1. 4H-CSi, Ga_C center, 4H polytype, hexagonal (h) C site, charge +2, 3 unpaired electrons, no free-carrier scattering, 1e20 defects/cm³: HSE06 (partly with r2SCAN force constants) + T-matrix and Boltzmann transport (remark: the same calculation in r2SCAN missed its lab check on dopants that give free carriers; the defect's scattering is probably a little low; leaves out scattering by the defect's spin or reorientation; from a small supercell, whose images affect the defect strongly) mean phonon-defect scattering rate (2 THz) 0.92 ns⁻¹, mean phonon-defect scattering rate (3 THz) 13 ns⁻¹, mean phonon-defect scattering rate (4 THz) 600 ns⁻¹, mean phonon-defect scattering rate (6 THz) 54 ns⁻¹, mean phonon-defect scattering rate (8 THz) 120 ns⁻¹, mean phonon-defect scattering rate (12 THz) 130 ns⁻¹